With rev-vdW-DF2, we obtain for COOH/Ru(0001) precovered with dmbd at a density of 1.3 nm⁻² (1.59 nm² cell, dmbd: 2,3-dimethylbutadiene) a net Bader charge on the adsorbate of -0.48 e, a work function change on adsorption of 0.09 eV and a highest harmonic wavenumber of the adsorbate of 3521 cm-1. With rev-vdW-DF2, we obtain for Ir(hfac)(CO)2 adsorbed on Ir(211) precovered with 2.2 Si per nm² (1.82 nm² cell, hfac: hexafluoroacetylacetonate) a net Bader charge on the adsorbate of -1.38 e, a work function change on adsorption of 0.15 eV and a highest harmonic wavenumber of the adsorbate of 3070 cm-1.